First-principles data

gallium(III) arsenide, H-Si pair (H_i–Si_Ga), charge +1, spin 1/2, about C3v symmetry, nucleus: Ga with 4 As at 2.43 to 2.45 Å, 2.43 Å from the atom with the most spin, mean of 3 alike | r2SCAN on HSE06 geometries (remark: this charge is never the stable one) | Voronoi spin population of the atom: 0.002 electrons
ferroelectric orthorhombic hafnia, vacancy-Mg pair (VO–MgHf), charge -1, spin 1/2, on the O site with 3 Hf at a mean 2.10 Å, about C1 symmetry, nucleus: Hf with 6 O at 2.02 to 2.20 Å, with the most spin | DD-PBE0 on HSE06 geometries (remark: hardly checked against measurements for such a metal; the electron may be partly the host's own; the orbital term is left out, and may be large; the isotropic part lacks core polarization) | isotropic component of the ¹⁷⁷Hf hyperfine tensor: 166 MHz | ¹⁷⁷Hf dipolar HFC A_dip (A∥ = A_iso + 2A_dip): 9.86 MHz
amorphous Ga-Zn-O with Ga:Zn = 1:1, Ga atom (bonded to 4 O; 3.00 Å from the defect) at interstitial H (charge -1; as H on metal; nearest metals Zn at 1.7 Å, Zn at 1.7 Å, Ga at 2.6 Å, Ga at 3.0 Å and Zn at 3.4 Å) | r2SCAN meta-GGA (remark: such values missed their lab check; a learned potential made the glass; the structure isn't a minimum in HSE06; usually not the lowest form at this charge) | nuclear quadrupole coupling constant C_Q of ⁷¹Ga: -24.0 MHz | asymmetry parameter η of the electric field gradient tensor: 0.74
Si(100)-(2×1) with 0.5 ML OH and 0.5 ML H, one of each on every dimer, OH on the same side of every dimer in the row, one impact of a neutral 25 eV Ar atom, incident along the normal, aimed at a point 0.1 Å from the highest Si atom, on a line that passes 0.97 Å from H 2.0 Å above the top and 0.73 Å from O 1.5 Å above the top, slab at 0 K, depths below the host's highest atom, negative above it | r2SCAN molecular dynamics (remark: the total energy wasn't well conserved; one trajectory, not a mean) | E_kin of the slab at 1.2 fs: 0.00 eV | E_kin of the slab at 7.1 fs: 0.00 eV | E_kin of the slab at 13 fs: 0.07 eV | E_kin of the slab at 20.3 fs: 2.98 eV | E_kin of the slab at 21.4 fs: 4.09 eV | E_kin of the slab at 29.2 fs: 13.28 eV
HfZrO4 in Pc, Al on Zr's site next to La on Zr's site, polar orthorhombic phase, Hf and Zr in alternate (001) planes, charge -2, atom: O with 2 Hf at 2.02 to 2.18 Å and 1 Zr at 2.05 Å, 2.9 Å from the defect | HSE06 ΔSCF on r2SCAN geometries (remark: such values missed their lab check) | oxygen 1s core-electron binding energy minus its value at the same site in the defect-free lattice: -1.12 eV | O 1s binding energy minus its site-averaged value in the defect-free lattice: -0.89 eV
MgO in Fm-3m, interstitial O, charge -2, Td symmetry, local vibrational mode: the only one, 3-fold degenerate | r2SCAN meta-GGA (remark: its lab check passed, but had no case like this) | ν_harm: 831 cm^-1 | harmonic frequency from the reduced set of displacements used to compare functionals: 833 cm^-1 | ¹⁸O-labelled mode wavenumber in the harmonic approximation (label replacing the ¹⁶O of the defect): 802 cm^-1
the reaction N2H4* → 2 NH2* on Ru(0001) precovered with 1.9 (MeCp) per nm², 1.59 nm² cell | r2SCAN+rVV10//rev-vdW-DF2 (remark: the same calculation in rev-vdW-DF2 missed its lab check on clean surfaces' barriers; any barrier to entering the layer is left out) | transition-state energy relative to the gas-phase reactant: -0.87 eV
IrO2 in P42/mnm, C trapped at a vacancy of O | PBEsol on rescaled r2SCAN geometries (remark: not checked against measurements) | log₁₀ cv for 50% C trapping at 100 °C (cv in vacancies per host atom): -58.6 | log₁₀ cv for 50% C trapping at 400 °C (cv in vacancies per host atom): -32.4 | log₁₀ cv for 50% C trapping at 800 °C (cv in vacancies per host atom): -20.3
reaction ScI* + H* → Sc* + HI* on Sc/Si-terminated ScSi(010) (axes c < a < b) | harmonic transition-state theory on RPBE//rev-vdW-DF2 (remark: a lower minimum lies just before the saddle; the saddle is mainly another motion than the bond's breaking) | 200 °C forward rate constant per site at unit coverages, log10(k/s⁻¹): -17.5 | 300 °C forward rate constant per site at unit coverages, log10(k/s⁻¹): -12.0 | 400 °C forward rate constant per site at unit coverages, log10(k/s⁻¹): -8.2
reaction AlH2(iPr-amd)* → AlH(iPr-amd)* + H* on Al/Cu-terminated θ-CuAl2(101), iPr-amd: N,N'-diisopropylacetamidinate | RPBE//rev-vdW-DF2 | transition-state energy relative to the gas-phase reactant: 0.49 eV
Ge(111), with one H on each top Ge atom, etch step (*Ge)GeH2(OH) + HCl(g) → *GeH + GeH2Cl(OH)(g) (HCl breaking the last Ge-Ge back bond), 1.25 nm² cell | transition-state theory on r2SCAN+rVV10 (remark: this method missed its lab check on barriers) | log10 of the elementary-step rate per free surface site in s⁻¹ from the gas at p = 1 Torr and T = 25 °C: -16.6 | log10 of the elementary-step rate per free surface site in s⁻¹ from the gas at p = 1 Torr and T = 250 °C: -8.3 | log10 of the elementary-step rate per free surface site in s⁻¹ from the gas at p = 1 Torr and T = 600 °C: -3.8 | base-10 logarithm of the first-order rate constant in s⁻¹ for reaction of the adsorbed reactant at 25 °C: -13.4 | base-10 logarithm of the first-order rate constant in s⁻¹ for reaction of the adsorbed reactant at 250 °C: -2.5 | base-10 logarithm of the first-order rate constant in s⁻¹ for reaction of the adsorbed reactant at 600 °C: 3.3
the gas-phase abstraction Al(CH3CH(CH3)O)(CH3)2 + H → Al(CH3CH(CH2)O)(CH3)2 + H2 | transition-state theory with Eckart tunneling on ωB97M-V//ωB97X-D3(BJ) | log₁₀ of the rate coefficient in cm³ molecule⁻¹ s⁻¹ at 100 °C in the high-pressure limit: -16.9 | log₁₀ of the rate coefficient in cm³ molecule⁻¹ s⁻¹ at 200 °C in the high-pressure limit: -15.8 | log₁₀ of the rate coefficient in cm³ molecule⁻¹ s⁻¹ at 300 °C in the high-pressure limit: -15.0 | log₁₀ of the rate coefficient in cm³ molecule⁻¹ s⁻¹ at 400 °C in the high-pressure limit: -14.5
amorphous SiO2 with 4.1 OH per nm², N atom (in a molecule with no bond to the surface; bonded to 2 H and C; accepting an H bond from O, donating an H bond to O) of intact adsorbed MeNH2, coverage 0.69 per nm² | r2SCAN ΔSCF on r2SCAN+rVV10 geometries (remark: not checked against measurements; one small patch, and a learned potential made the glass; the surface is metastable, as it has a lower form) | core-level N 1s binding-energy shift (relative to N bonded to 2 H and C in gaseous MeNH2): 0.36 eV | initial-state part of the N 1s shift (relative to N bonded to 2 H and C in gaseous MeNH2): 1.52 eV | final-state (screening) part of the N 1s shift (relative to N bonded to 2 H and C in gaseous MeNH2): -1.16 eV
H at an O vacancy site in amorphous In Sn oxide with In and Sn in the atomic ratio 5:1 | HSE06 hybrid DFT (remark: a learned potential made the glass; not checked against measurements; in r2SCAN it would probably ionise first at some sites) | site-to-site standard deviation of the minimum single-hop barrier from metal-bound H to a hydroxyl, q = +1: 0.42 eV
interstitial H in amorphous In-Si oxide (In:Si = 14:1), mean over samples, Fermi level at the conduction band minimum, against ½H2 | DD-PBE0 (remark: a learned potential made the glass; not checked against measurements) | lowest defect formation energy over all sites, charge state +1: -1.23 eV | formation energy at the most stable site in charge state -1 (hydride only at charge -1): 0.84 eV
2H-tungsten disulphide in P63/mmc, H interstitial (H_i), net spin 1 μB at charge 0 and 0 μB at charge -1 | DD-r2SCAN | offset ΔQ of the potential energy curve minima for charge states 0 and -1: 1.39 amu^½ Å | maximum displacement of any atom between the q = 0 and q = -1 geometries: 0.20 Å
isolated Ti adatom at the A-type step (square microfacet) of Ir(111) | transition-state theory on RPBE with r2SCAN+rVV10's prefactor (remark: the same calculation in r2SCAN+rVV10 missed its lab check on barriers) | ledge-diffusion hop rate per path along the step bottom at 25 °C: 10 s⁻¹ | ledge-diffusion hop rate per path along the step bottom at 100 °C: 2200 s⁻¹ | ledge-diffusion hop rate per path along the step bottom at 250 °C: 1e+06 s⁻¹ | ledge-diffusion hop rate per path along the step bottom at 400 °C: 3.1e+07 s⁻¹
Re migration along a Σ3 [1-10](112) symmetric tilt boundary of bcc-Mo | RPBE (remark: the same calculation in r2SCAN missed its lab check) | Re_Mo–V_Mo pair migration barrier along [1-10]: 1.48 eV | Re_Mo–V_Mo pair migration barrier along [11-1]: 1.30 eV
amorphous In-Zn oxide (In:Zn = 5:1), O atom (neighbours Zn at 1.90 Å (which has 4 O), In at 2.05 Å (5 O), In at 2.21 Å (4 O), In at 2.38 Å (6 O); 2.36 Å from the defect) at an O vacancy (charge 0; the missing O was bonded to 3 In; nearest metals In at 1.8 Å, In at 1.9 Å, In at 2.4 Å, Zn at 3.0 Å and In at 3.8 Å), 1 eV broadening, energy scale calibrated to ZnO's measured peak | LAK with a full core hole on r2SCAN geometries (remark: such values missed their lab check; a learned potential made the glass) | rising-edge energy at 0.25 Mb in the O K-edge absorption spectrum: 531.24 eV | O K-edge XAS centroid (528–548 eV): 538.30 eV | photon energy of the 1st of 2 absorption maxima at the oxygen K edge: 534.5 eV | hν at the 2nd of 2 O K-edge absorption maxima: 538.5 eV
zincblende Si0.5Ge0.5, vacancy-Sb pair (VSi–SbSi), an ordered alloy, net spin 0 μB at charge +1 and 1 μB at charge 0 | HISS (remark: the same atoms are lower as another defect; a lower electronic state was found; the spin is unsure; such values missed their lab check) | vertical emission energy for radiative capture of an electron by the defect in charge state +1: 0.82 eV | vertical photoionization energy for electron emission from charge state 0: 1.10 eV | Eem^vert (h⁺ capture, initial q = 0): 0.25 eV | vertical photoionization energy for hole emission from charge state +1: 0.53 eV
pristine bixbyite-type Y2O3(111), surface Y atom (bonded to 5 O, and to Cl of the adsorbate; 1.1 Å below the adsorbate-free surface's top heavy atom; Y-O 2.17 to 2.55 Å, Y-adsorbate Cl 2.91 Å) beside reacted HfCl4 (split into Cl3Hf (on O and Y) and Cl (on Y)), coverage 0.52 per nm² | PBEsol ΔSCF on r2SCAN+rVV10 geometries (remark: its lab check passed, but had no case like this; its calibration, in a metal, may not carry over; other products may be lower; less sure for a transition metal in a compound) | EB(Y 3d5/2) (adsorbate-free surface E_vac = 0, calibrated to one experimental line): 161.35 eV
amorphous In2O3, In atom (with a share of the trapped electrons; neighbours O at 2.09, 2.09, 2.14 and 2.63 Å; nearest metal In at 2.88 Å; 2.19 Å from the defect) at an O vacancy (charge 0; the missing O was bonded to 4 In; nearest metals In at 1.7 Å, In at 2.2 Å, In at 2.3 Å, In at 2.6 Å and In at 3.8 Å) | r2SCAN ΔSCF (remark: not checked against measurements; a learned potential made the glass; it may ionize in a larger cell; includes a lasting rearrangement of the glass) | In 3d core-level shift (CLS) from the mean In binding energy in the pristine film: -0.30 eV
amorphous InGaZnO4 (cooled at 3 K/ps), O atom (bonded to 2 In and 1 Zn; 2.63 Å from the defect) at an O vacancy with one H 2.3 Å away (charge -1; as H on metal; the missing O was bonded to 2 In and 1 Ga; the metals nearest to the vacant site are Ga at 1.4 Å, In at 1.8 Å, In at 2.2 Å, Ga at 3.3 Å and Zn at 3.5 Å) | r2SCAN meta-GGA (remark: such values missed their lab check; a learned potential made the glass; metals trap two of the electrons, and in HSE06 such forms are almost never as stable as charge +1) | C_Q(¹⁷O): 4.73 MHz | asymmetry parameter η of the electric field gradient tensor: 0.32
the Σ3 (111)[1-10] symmetric tilt grain boundary in fcc Ag, pulled along its normal at 0 K with the lateral lattice held, 12-site bicrystal 2.9 Å across at its narrowest with boundaries 14 Å apart, 450 eV cutoff | RPBE (remark: not checked against measurements; usually a few % past an instability) | ideal tensile strength σ_max (peak normal stress): 9.3 GPa
surface-bound AlH(CH3)2Cl on aluminum-terminated NiAl(100) | rev-vdW-DF2 (remark: a bond is so stretched that an adsorbate may be little more than its pieces; some starts fell apart, so it may be short-lived) | intramolecular Al–H bond length of the adsorbed species: 1.86 Å
4-atom Pd nanocluster on bare Si-Co-Si-terminated CoSi2(111), lowest heaped or upright form | r2SCAN+rVV10 | d_min(Pd-Pd) in the cluster: 2.62 Å | shortest distance to a surface Si atom: 2.44 Å | Q_Bader of the cluster: -1.18 e | Σm_Hirshfeld over the cluster atoms (spin only): 0.0 Bohr magnetons | cluster–support adhesion energy, E_adh (gas-phase cluster fixed in the adsorbed geometry as reference, positive for binding): 9.68 eV
gaseous CoH2Cl, name: chlorodihydridocobalt | binary-encounter-Bethe (BEB) theory on Hartree-Fock orbitals with an ωB97M-V threshold (remark: not checked against measurements; its ionization threshold is unsure; a ground state's spin is unsure; a species has a lower, rearranged form) | electron-impact total ionization cross section (TICS) at 10 eV: 0.0126 Å² | electron-impact total ionization cross section (TICS) at 12 eV: 0.166 Å² | electron-impact total ionization cross section (TICS) at 15 eV: 1.11 Å² | electron-impact total ionization cross section (TICS) at 20 eV: 2.88 Å² | electron-impact total ionization cross section (TICS) at 30 eV: 5.18 Å²
monoclinic gallium(III) oxide, Zn-N pair (ZnGa–NO), charge +2, spin 1, on the Ga site with 4 O at a mean 1.84 Å and the O site with 3 Ga at a mean 1.91 Å, about C1 symmetry, nucleus: Zn with 3 O at 1.85 to 1.91 Å and 1 N at 2.20 Å, part of the defect, 2.2 Å from the atom with the most spin | PBEsol on HSE06 geometries (remark: the ground state is unsure) | ⁶⁷Zn electric quadrupole coupling e²qQ/h: 51.9 MHz | Voronoi spin population of the atom: 0.057 electrons
2H-MoSe2:Sb (P63/mmc, [Sb] = 6.7×10²⁰ cm⁻³, 2.08% of Se sites), bulk layered crystal, periodic array of neutral dopants, at the undoped r2SCAN+rVV10 lattice, no spin-orbit coupling | r2SCAN on r2SCAN+rVV10 geometries (remark: not checked against measurements; the sampled k-points may miss some valleys) | VBM position above EF in the charged, jellium-compensated undoped cell with the same hole count: 0.285 eV
GaN (wurtzite), Ca content 16.7% and Zr content 16.7% of cation sites, (0001) film at -2% biaxial strain, one quasi-random Ga32Ca8Zr8N48 cell | r2SCAN+rVV10 | mean Bader charge on Ga atoms: 1.63 e | mean Bader charge on Ca atoms: 1.44 e | mean Bader charge on Zr atoms: 2.26 e | mean Bader charge on N atoms: -1.70 e
dangling bond on a silicon atom with two Si and one O nearest neighbors, in the vicinity of the Al2O3/Si(001) interface, 0.6 Å into the Si from interface 2, the lower (001) face of Si against Al2O3, total charge 0, reaction: Si• + HCl → Si-Cl + H | HSE06 hybrid DFT (remark: one path at one site in one model; an end point may not be fully relaxed; not checked against measurements) | reaction energy from isolated reactants to isolated products: 0.43 eV
gaseous NbEtF4, name: ethyltetrafluoroniobium | binary-encounter-Bethe (BEB) theory on G0W0 levels//ωB97X-D3(BJ) (remark: not checked against measurements) | maximum total ionisation cross section by electron impact: 14.2 Å² | electron energy at the ionization cross section maximum: 98 eV